Computed values

| Compound | System | Functional | Remark | Result |
|---|---|---|---|---|
| aqueous Si-O bond cleavage of SiF₃-OAl(OH)₃⁻ (Al silicate cluster model) by HF | plus 3 explicit H2O, etchant conc. 1 M, proceeding associatively on a path other than the lowest found | r²SCAN-D4/SMD//B3LYP-D4 | this method missed its lab check; the metal has fewer neighbors than in many solids, so may react far more easily than its film; the metal may hold too few waters; forms with a further bridge, which can be much lower, were left out | maximum Gibbs energy rise from the reactants or any minimum to a later transition state at 25 °C 34.6 kJ mol⁻¹ |
| SiF₃-SiF₃/OH⁻ etch reaction (silicon cluster model, Si-Si bond breaking, aqueous) | 3 added explicit waters, c(etchant) = 1 mol/L, along the associative path | ωB97M-V/SMD//B3LYP-D4 | this method missed its lab check | maximum Gibbs energy rise from the reactants or any minimum to a later transition state at 25 °C 35.5 kJ mol⁻¹; base-10 logarithm of the per-bond Eyring rate in s⁻¹ at 25 °C and an etchant concentration of 1 mol L⁻¹ 6.6; log10 k_Eyring (second order, per bond, k in L mol⁻¹ s⁻¹, dilute limit, 25 °C) 6.6 |